Crystal & Symmetry & Case & Theory & Remark & Result \\
\hline
ordered Hf$_{0.5}$Zr$_{0.5}$O$_{2}$ & Pc, #7 & defect pair of a Ti atom occupying a Hf lattice site and an Al atom occupying a Hf lattice site, polar orthorhombic phase, Hf and Zr in alternate (001) planes, charge 0, spin 1/2, about C1 symmetry, nucleus: Zr with 7 O at 2.01 to 2.28 Å, 2.25 Å from the atom with the most spin & r²SCAN on HSE06 geometries & a lower, rearranged state exists & ⁹¹Zr quadrupole coupling constant C$_{Q}$ -34.4 MHz; ∫(ρ↑ − ρ↓) dV over the atom's Voronoi cell -0.008 electrons \\
monoclinic ZrO$_{2}$ & P2$_{1}$/c, #14 & defect pair of a Mg atom occupying a Zr lattice site and a Cl atom occupying an O lattice site, charge -2, spin 1/2, on the O site with 3 Zr at a mean 2.09 Å, about C1 symmetry, nucleus: Zr with 7 O at 2.03 to 2.28 Å, 3.98 Å from the atom with the most spin & PBEsol on HSE06 geometries & not checked against measurements & ⁹¹Zr quadrupole coupling constant C$_{Q}$ -27.9 MHz \\